Calculated properties

B3LYP run on BiAu17Al18S36 (#38) finished: ρ = 5.85 g cm⁻³, formation energy with respect to competing phases = 67 meV atom⁻¹
r²SCAN run on FeIr4 (#87) finished: ρ = 19.76 g cm⁻³, formation energy with respect to competing phases = 19 meV atom⁻¹, cohesion energy = 6.71 eV/atom, density of states at the Fermi energy = 0.74 per eV per atom
OFR2 run on VMo2Si6 (#21) finished: ρ = 5.83 g cm⁻³, density of states at the Fermi energy = 0.29 per eV per atom
r²SCAN run on Be2C (Fm-3m) finished: ρ = 2.46 g cm⁻³, formation energy with respect to competing phases = -273 meV atom⁻¹, cohesion energy = 5.35 eV/atom [observed: density = 2.44 g/cm³ (X-ray), cohesive energy = 5.12 eV per atom (cubic, atomization energy from thermochemical data at 298 K)]
GGA-PBEsol run on Ba2YBiO6 (R-3) finished: ρ = 7.11 g cm⁻³, formation energy with respect to competing phases = -77 meV atom⁻¹
r2SCAN+rVV10 run on K4Ba8SbAs3O4 (#1) finished: ρ = 4.70 g cm⁻³, formation energy with respect to competing phases = 21 meV atom⁻¹, cohesion energy = 3.97 eV/atom
r²SCAN run on Rb2Os2O9 (#12) finished: ρ = 5.06 g cm⁻³, formation energy with respect to competing phases = 4 meV atom⁻¹, cohesion energy = 4.60 eV/atom
r2SCAN+U run on Li10Co(AsO4)4 (#6) finished: ρ = 3.37 g cm⁻³, formation energy with respect to competing phases = 29 meV atom⁻¹
r2SCAN+rVV10 run on Cu3TaTe4 (P-43m) finished: ρ = 7.12 g cm⁻³, formation energy with respect to competing phases = -70 meV atom⁻¹, cohesion energy = 4.14 eV/atom
r2SCAN+U run on Co35BO36 (#6) finished: ρ = 5.21 g cm⁻³, formation energy with respect to competing phases = 28 meV atom⁻¹, density of states at the Fermi energy = 0.03 per eV per atom
r²SCAN run on Ta6Au3N2 (P-31m) finished: ρ = 16.69 g cm⁻³, formation energy with respect to competing phases = 72 meV atom⁻¹, cohesion energy = 6.69 eV/atom, density of states at the Fermi energy = 0.51 per eV per atom
r²SCAN run on ThAu2InAl (Pnma), no spin finished: ρ = 11.87 g cm⁻³, cohesion energy = 4.40 eV/atom, density of states at the Fermi energy = 0.214 per eV per atom